DFT results

When the band of the torsion of OH bonded to Hf (mixed with the motion of the slab's own bonds; one mode per cell) at the reacting site before the step O-H* + TaCl5 → O-TaCl4* + HCl on hydroxylated monoclinic HfO2(-111) slab carrying 2.3 bridging and 2.3 terminal OH groups per square nanometer (cell covering 1.3 square nanometres) is calculated with rev-vdW-DF2 (remark: such values missed their lab check in r2SCAN+rVV10; less sure, as it couples to atoms that were held), the wave number (harmonic) is 544 cm^-1.

When the band of the antisymmetric Si-C stretch of CH3 bonded to Si (mixed with the rock of CH3 bonded to Si; skeletal bend at Si bonded to two C, N and O; one mode per cell) at the reacting site after the step O-H* + SiMe3(NEt2) → O-SiMe2(NEt2)* + CH4 on OH-terminated amorphous SiO2 (4.1 OH nm⁻²) (cell covering 1.5 square nanometres) is calculated with rev-vdW-DF2 (remark: one small patch, and a learned potential made the glass; the product may have lower forms), the mean length of the bonds involved in the stretch is 1.866 Å.